Computed values

1. Rh2PdSn (Fm-3m): DFT (r2SCAN) unsigned on-site spin magnetic moment (Rh, w/ SOC) 0.29 μB, unsigned on-site spin magnetic moment (Pd, w/ SOC) 0.14 μB, net μ_spin (SOC) 0.67 μB per formula unit